First-principles data

Al grown pseudomorphically on the clean TaC(100) surface / rev-vdW-DF2 (remark: the same calculation in r2SCAN+rVV10 missed its lab check on wetting) / differential formation energy per atom of monolayer 1, unstrained bulk metal reference (wetting if negative) -0.06 eV / energy per atom to add ML 2, referenced to strain-free bulk metal 0.00 eV / energy per atom to add ML 3, referenced to strain-free bulk metal 0.22 eV / formation energy of the first monolayer per unit area, from the bulk metal and the bare substrate -0.10 J/m² / Eb(1 ML) = (E_slab + N E_atom − EML/slab)/N 3.41 eV
coherent epitaxial Ag film on Rh(110) / rev-vdW-DF2 (remark: the same calculation in r2SCAN+rVV10 missed its lab check on wetting) / differential formation energy per atom of monolayer 1, unstrained bulk metal reference (wetting if negative) -0.48 eV / energy per atom to add ML 2, referenced to strain-free bulk metal -0.01 eV / energy per atom to add ML 3, referenced to strain-free bulk metal 0.05 eV / formation energy of the first monolayer per unit area, from the bulk metal and the bare substrate -0.75 J/m² / Eb(1 ML) = (E_slab + N E_atom − EML/slab)/N 3.24 eV / overlayer-to-subsurface energy difference per atom, E_sub − E_surf, for the first ML capped by one substrate layer 1.30 eV
pseudomorphic V on monolayer MoS2 / rev-vdW-DF2 (remark: the same calculation in r2SCAN+rVV10 missed its lab check on wetting) / differential formation energy per atom of monolayer 1, unstrained bulk metal reference (wetting if negative) 1.57 eV / energy per atom to add ML 2, referenced to strain-free bulk metal 0.28 eV / energy per atom to add ML 3, referenced to strain-free bulk metal 0.46 eV / formation energy of the first monolayer per unit area, from the bulk metal and the bare substrate 2.88 J/m²
coherent epitaxial Nb film on Re(0001) / rev-vdW-DF2 (remark: the same calculation in r2SCAN+rVV10 missed its lab check on wetting) / differential formation energy per atom of monolayer 1, unstrained bulk metal reference (wetting if negative) 0.06 eV / formation energy of the first monolayer per unit area, from the bulk metal and the bare substrate 0.14 J/m² / overlayer-to-subsurface energy difference per atom, E_sub − E_surf, for the first ML capped by one substrate layer 0.37 eV
Rh grown pseudomorphically on the clean TiN(100) surface / DFT (PBEsol) (remark: the same calculation in r2SCAN+rVV10 missed its lab check on wetting) / differential formation energy per atom of monolayer 1, unstrained bulk metal reference (wetting if negative) 1.14 eV / energy per atom to add ML 2, referenced to strain-free bulk metal 0.39 eV / energy per atom to add ML 3, referenced to strain-free bulk metal 0.18 eV / formation energy of the first monolayer per unit area, from the bulk metal and the bare substrate 2.04 J/m² / Eb(1 ML) = (E_slab + N E_atom − EML/slab)/N 5.54 eV
coherent epitaxial Au film on Pd(111) / rev-vdW-DF2 (remark: the same calculation in r2SCAN+rVV10 missed its lab check on wetting) / differential formation energy per atom of monolayer 1, unstrained bulk metal reference (wetting if negative) -0.33 eV / energy per atom to add ML 2, referenced to strain-free bulk metal -0.01 eV / energy per atom to add ML 3, referenced to strain-free bulk metal 0.07 eV / formation energy of the first monolayer per unit area, from the bulk metal and the bare substrate -0.80 J/m² / Eb(1 ML) = (E_slab + N E_atom − EML/slab)/N 3.70 eV / overlayer-to-subsurface energy difference per atom, E_sub − E_surf, for the first ML capped by one substrate layer 0.25 eV
pseudomorphic Ni on Ag(100) / DFT (PBEsol) (remark: the same calculation in r2SCAN+rVV10 missed its lab check on wetting) / differential formation energy per atom of monolayer 1, unstrained bulk metal reference (wetting if negative) 1.27 eV / energy per atom to add ML 2, referenced to strain-free bulk metal -0.09 eV / energy per atom to add ML 3, referenced to strain-free bulk metal 0.14 eV / formation energy of the first monolayer per unit area, from the bulk metal and the bare substrate 2.48 J/m² / Eb(1 ML) = (E_slab + N E_atom − EML/slab)/N 4.18 eV / overlayer-to-subsurface energy difference per atom, E_sub − E_surf, for the first ML capped by one substrate layer -0.71 eV
coherent epitaxial Re film on Pd(110) / r²SCAN+rVV10 (remark: this method missed its lab check on wetting; the program warned about an electronic state; the slab's magnetism may be an artefact) / differential formation energy per atom of monolayer 1, unstrained bulk metal reference (wetting if negative) 1.63 eV / energy per atom to add ML 2, referenced to strain-free bulk metal -0.36 eV / energy per atom to add ML 3, referenced to strain-free bulk metal -0.10 eV / formation energy of the first monolayer per unit area, from the bulk metal and the bare substrate 2.44 J/m² / Eb(1 ML) = (E_slab + N E_atom − EML/slab)/N 6.33 eV / overlayer-to-subsurface energy difference per atom, E_sub − E_surf, for the first ML capped by one substrate layer -1.05 eV
coherent epitaxial Cu film on Au(110) / RPBE (remark: the same calculation in r2SCAN+rVV10 missed its lab check on wetting; includes a change of the substrate itself; a form with a torn or sheared substrate is lower) / differential formation energy per atom of monolayer 1, unstrained bulk metal reference (wetting if negative) 0.15 eV / formation energy of the first monolayer per unit area, from the bulk metal and the bare substrate 0.19 J/m² / Eb(1 ML) = (E_slab + N E_atom − EML/slab)/N 2.89 eV / overlayer-to-subsurface energy difference per atom, E_sub − E_surf, for the first ML capped by one substrate layer -0.07 eV
coherent epitaxial Mo film on Au(111) / RPBE (remark: the same calculation in r2SCAN+rVV10 missed its lab check on wetting) / differential formation energy per atom of monolayer 1, unstrained bulk metal reference (wetting if negative) 1.69 eV / energy per atom to add ML 2, referenced to strain-free bulk metal -0.36 eV / energy per atom to add ML 3, referenced to strain-free bulk metal 0.52 eV / formation energy of the first monolayer per unit area, from the bulk metal and the bare substrate 3.54 J/m² / Eb(1 ML) = (E_slab + N E_atom − EML/slab)/N 3.96 eV / overlayer-to-subsurface energy difference per atom, E_sub − E_surf, for the first ML capped by one substrate layer -0.87 eV
coherent epitaxial Ru film on Zn(0001) / rev-vdW-DF2 (remark: the same calculation in r2SCAN+rVV10 missed its lab check on wetting) / differential formation energy per atom of monolayer 1, unstrained bulk metal reference (wetting if negative) 1.15 eV / energy per atom to add ML 2, referenced to strain-free bulk metal 0.01 eV / energy per atom to add ML 3, referenced to strain-free bulk metal -0.04 eV / formation energy of the first monolayer per unit area, from the bulk metal and the bare substrate 3.09 J/m² / Eb(1 ML) = (E_slab + N E_atom − EML/slab)/N 6.01 eV / overlayer-to-subsurface energy difference per atom, E_sub − E_surf, for the first ML capped by one substrate layer -0.73 eV
coherent epitaxial Pd film on Pt(111) / rev-vdW-DF2 (remark: the same calculation in r2SCAN+rVV10 missed its lab check on wetting) / differential formation energy per atom of monolayer 1, unstrained bulk metal reference (wetting if negative) -0.08 eV / energy per atom to add ML 2, referenced to strain-free bulk metal -0.03 eV / energy per atom to add ML 3, referenced to strain-free bulk metal 0.02 eV / formation energy of the first monolayer per unit area, from the bulk metal and the bare substrate -0.19 J/m² / Eb(1 ML) = (E_slab + N E_atom − EML/slab)/N 4.10 eV / overlayer-to-subsurface energy difference per atom, E_sub − E_surf, for the first ML capped by one substrate layer -0.05 eV
pseudomorphic Au on TiN(111) with 1 ML O in place of the next N layer / rev-vdW-DF2 (remark: the same calculation in r2SCAN+rVV10 missed its lab check on wetting; an idealized termination) / differential formation energy per atom of monolayer 1, unstrained bulk metal reference (wetting if negative) 0.68 eV / energy per atom to add ML 2, referenced to strain-free bulk metal 0.15 eV / energy per atom to add ML 3, referenced to strain-free bulk metal 0.02 eV / formation energy of the first monolayer per unit area, from the bulk metal and the bare substrate 1.40 J/m² / Eb(1 ML) = (E_slab + N E_atom − EML/slab)/N 2.69 eV
Os grown pseudomorphically on the clean TiC(100) surface / rev-vdW-DF2 (remark: the same calculation in r2SCAN+rVV10 missed its lab check on wetting) / differential formation energy per atom of monolayer 1, unstrained bulk metal reference (wetting if negative) 1.69 eV / energy per atom to add ML 2, referenced to strain-free bulk metal -0.15 eV / energy per atom to add ML 3, referenced to strain-free bulk metal 1.02 eV / formation energy of the first monolayer per unit area, from the bulk metal and the bare substrate 2.90 J/m² / Eb(1 ML) = (E_slab + N E_atom − EML/slab)/N 7.02 eV
coherent epitaxial V film on Pt(110) / RPBE (remark: the same calculation in r2SCAN+rVV10 missed its lab check on wetting) / differential formation energy per atom of monolayer 1, unstrained bulk metal reference (wetting if negative) -0.79 eV / energy per atom to add ML 2, referenced to strain-free bulk metal 0.58 eV / energy per atom to add ML 3, referenced to strain-free bulk metal -0.30 eV / formation energy of the first monolayer per unit area, from the bulk metal and the bare substrate -1.12 J/m² / Eb(1 ML) = (E_slab + N E_atom − EML/slab)/N 5.62 eV / overlayer-to-subsurface energy difference per atom, E_sub − E_surf, for the first ML capped by one substrate layer -0.57 eV
pseudomorphic Nb on Ag(100) / RPBE (remark: the same calculation in r2SCAN+rVV10 missed its lab check on wetting) / differential formation energy per atom of monolayer 1, unstrained bulk metal reference (wetting if negative) 1.55 eV / formation energy of the first monolayer per unit area, from the bulk metal and the bare substrate 2.80 J/m² / Eb(1 ML) = (E_slab + N E_atom − EML/slab)/N 4.84 eV / overlayer-to-subsurface energy difference per atom, E_sub − E_surf, for the first ML capped by one substrate layer -0.81 eV